Calculations on monoclinic PSe$_2$TiZr (No. 10) with rVV10 yield a ΔE$_f$ of -1.19 eV per atom.